Computed values

r2SCAN ΔSCF on r2SCAN+rVV10 geometries gives a C atom (in a molecule with no bond to the surface; bonded to O and 3 C; one of 4 alike) of intact adsorbed Hf(OtBu)4 on hydroxylated α-Al2O3(0001), with 15.3 bridging OH per nm² (coverage 0.73 per nm²) (remark: not checked against measurements) a core-level C 1s binding-energy shift (relative to C bonded to O and 3 C in gaseous Hf(OtBu)4) of -0.64 eV, an initial-state part of the C 1s shift (relative to C bonded to O and 3 C in gaseous Hf(OtBu)4) of 0.06 eV and a final-state (screening) part of the C 1s shift (relative to C bonded to O and 3 C in gaseous Hf(OtBu)4) of -0.70 eV. PBEsol ΔSCF on r2SCAN+rVV10 geometries predicts that a C atom (in C7H9O3Ru; bonded to 3 C and Ru) of the adsorbed product of the step O-Ru(EtCp)* + O3 → O-Ru(EtCpO3)* (earlier: Ru(EtCp)(dmpd) binds at O-H and loses dmpd as Hdmpd; dmpd = 2,4-dimethylpentadienyl) on α-cristobalite SiO2(101) with 4.9 single silanols per nm² (coverage 0.61 per nm²) (remark: not checked against measurements; the product may have lower forms) has a core-level C 1s binding-energy shift (relative to C bonded to 3 C and Ru in gaseous Ru(EtCp)(dmpd), 1.42, 1.43, 1.50 and 2.23 Å from its heavy neighbours) of 0.00 eV. r2SCAN ΔSCF on r2SCAN+rVV10 geometries predicts that a C atom (bonded to 2 F and C, and to O of the surface) of intact adsorbed hexafluorobutadiene on bare monoclinic HfO2(001) (coverage 0.95 per nm²) (remark: not checked against measurements; the surface is metastable, as it has a lower form; at best metastable, as a reacted form is lower; a bond of the surface opens; less sure, as electrons probably drifted into a level that the hole pulls down) has a core-level C 1s binding-energy shift (relative to C bonded to 2 F and C in gaseous C4F6) of 0.59 eV and a final-state (screening) part of the C 1s shift (relative to C bonded to 2 F and C in gaseous C4F6) of -0.91 eV. RPBE ΔSCF on r2SCAN+rVV10 geometries predicts that a C atom (bonded to H, 2 C and Ru; one of 2 alike) of intact adsorbed tricarbonyl(1,3-cyclohexadiene)ruthenium on clean W(110) (0.88 nm⁻² coverage) (remark: not checked against measurements; partly dissociated, with a bond stretched by over 18%) has a core-level C 1s binding-energy shift (relative to C bonded to H, 2 C and Ru in gaseous Ru(chd)(CO)3, a mean over 2 such atoms, after adding the adsorbate-free surface's work function) of -1.56 eV.